Simulation summary

crystal & space group & system & theory & remark & result \\
\hline
ordered Ba0.5Ca0.5Au & Fm-3m, cubic & - & r2SCAN & - & N(E) within ~0.2 eV of EF 0.631 states/eV per atom; avg. Fermi velocity vF 5.810 10⁵ m/s \\
InCuSrSe3 & P21/m, monoclinic & - & r2SCAN & - & volume per atom 25 A^3/atom \\
NbVO4 (110) surface & C2/m, monoclinic & 7.3 Å film & PBEsol & - & WF 4.4 eV \\
gupeiite (triiron silicide) & - & point defect Sn_Si, 1 in 8 & PBEsol & doubtful & total spin magnetic moment of the cell 39.45 Bohr magnetons \\
Tl2GeF6 & Fm-3m & (110) surface, 9.0 Å film & WC & doubtful: it includes the strain energy of another functional's geometry & specific surface energy 0.1 J/m^2 \\
Sc2Se3 (scandium sesquiselenide) & R-3m, rhombohedral & two-dimensional crystal, 1 layer & LDA & - & EA 5.1 eV \\
AuAg2Pd5 & Cmmm, orthorhombic & - & PBEsol & - & N(E) within ~0.4 eV of EF 0.898 states/eV per atom; GH 50.62 GPa; Young's modulus (Voigt–Reuss–Hill average) 138.6 GPa; frequency of the highest optical mode at Γ in the computed cell 211.4 1/cm; ΔH_mix relative to Pd5Ag3 (Cmmm) and Pd5Au3 (Cmmm) -2.901 meV atom⁻¹; polycrystalline Poisson's ratio ν (Hill average) 0.369 \\
Bi3ScS6 & P21/m, monoclinic & point defect Bi_Sc^0, 40-atom cell & HSE06 & - & calculated largest energy gap near the Fermi level 1.604 eV; calculated highest occupied to lowest unoccupied eigenvalue gap 1.604 eV \\
Ag2PdBa (11-20) surface & R-3m, rhombohedral & 9.3 Å film & HSEsol & - & N(E) within ~0.2 eV of EF 0.420 states/eV per atom \\
ordered Ba2Si0.5Ge0.5 & R-3m, rhombohedral & point defect V_Ba^0 (next to 3 Ge and 1 Si), 24-atom cell & PBEsol & doubtful: the moment doesn't fit the electron count, so bands are partly filled on this k-mesh & total spin magnetic moment of the cell 0.654 Bohr magnetons; maximum local spin moment 0.065 Bohr magnetons \\
NiCo2Hf3Si3 (11-20) surface & P3m1, trigonal & 5.9 Å film & HSE06 & doubtful: it includes the strain energy of another functional's geometry & specific surface energy 2.0 J/m^2 \\
WHf2Si3C6 & P3m1, trigonal & point defect Ga_Si (site 2 of 3), 1 in 9 & N12 & - & N(E) within ~0.4 eV of EF 0.203 states/eV per atom \\